1. Mn3FePt2Ni6 in Pmm2: r²SCAN magnetic moment per atom 1.61 μB per atom
2. Pu₄SeS₃ in Pm3̄m, +1.6% biaxial strain in the (001) plane: HSEsol magnetic moment per atom 2.94 μB per atom
3. Mn₂Fe₅Al in I4/mmm: PBEsol (remark: doubtful) magnetic moment per atom 1.20 μB per atom
4. FrCsMnF₅ in Pmmm: r²SCAN+rVV10 magnetic moment per atom 0.00 μB per atom
5. CoPd in Pm3̄m: SCAN magnetic moment per atom 1.16 μB per atom; vs measured: CoPd (phase not stated): saturation moment per atom = 1.16 μB
6. Ca₂LuCo₇P₃ in I4̄m2: BLYP magnetic moment per atom 0.11 μB per atom
7. Cu₂Cr₃TaS₈ in R3̄m, spins parallel: LDA magnetic moment per atom 0.52 μB per atom
8. ZrRuCoGe in P4̄3m: PBEsol magnetic moment per atom 0.19 μB per atom
9. Ba2LaCoO6 in Fm-3m, -1% biaxial strain in the (001) plane: PBEsol magnetic moment per atom 0.20 μB per atom
10. Fe₃SnTe₂ in P6₃/mmc: rVV10 magnetic moment per atom 1.09 μB per atom
11. ZrMn4In in F-43m, spins parallel: HSEsol magnetic moment per atom 2.20 μB per atom
12. MnNi3Co3Pt in P4mm: r²SCAN magnetic moment per atom 1.47 μB per atom
13. PbFe₂ZrO₆ in R32, on the lattice of PbAl2ZrO6: PBEsol magnetic moment per atom 0.59 μB per atom
14. nickel gallium sulfide in C2/m: LDA magnetic moment per atom 0.00 μB per atom
15. VNi₂Si₃ in Fmmm: PBEsol+SOC magnetic moment per atom 0.12 μB per atom
16. CsK₂Cr₃Te₆ in C2/m, spins alternating (001) planes: PBEsol magnetic moment per atom 0.00 μB per atom
17. PbNi2Cl6 in P-31m: LDA magnetic moment per atom 0.44 μB per atom
18. Mn₃Pb in P6₃/mmc, at 2 GPa: PBEsol+SOC magnetic moment per atom 2.63 μB per atom
19. Ti₈MoWCo₆ in I4/mmm, on the lattice of Ti8MoWRh6: r²SCAN magnetic moment per atom 0.26 μB per atom
20. MnAl₄ in I4/m: HSE06 magnetic moment per atom 0.74 μB per atom
21. MnRhNiAl in Pmmm: r²SCAN magnetic moment per atom 1.20 μB per atom
22. RuPt₂AgRh₄ in R3̄m: r²SCAN magnetic moment per atom 0.62 μB per atom
23. zinc-blende manganese telluride, -0.75% biaxial strain in the (111) plane: PBEsol+SOC magnetic moment per atom 2.42 μB per atom
24. AgCoRhF6 in P312: AM05+U magnetic moment per atom 0.33 μB per atom
25. ScCo₂ in Fd3̄m, on the lattice of UCo2: optB86b-vdW magnetic moment per atom 0.50 μB per atom
26. Co₂AgNi in P4/mmm: SOGGA11 magnetic moment per atom 1.03 μB per atom
27. PbVO₂H in P4/mmm: PBEsol+U magnetic moment per atom 0.00 μB per atom
28. Mg5Ni3O8 in R-3m, spins up-up-down: LDA magnetic moment per atom 0.12 μB per atom
29. CrAg₃ in I4/mmm: PBEsol+SOC magnetic moment per atom 0.00 μB per atom
30. MnFe₂Pd₂Ni₇ in Pmm2, +3% biaxial strain in the (001) plane: PBEsol magnetic moment per atom 1.20 μB per atom
31. TiCo₅Ge₄ in P4/mmm: PBEsol magnetic moment per atom 0.28 μB per atom
32. LaCrH₆ in R3̄m: r²SCAN+rVV10 (remark: not the ground state) magnetic moment per atom 0.38 μB per atom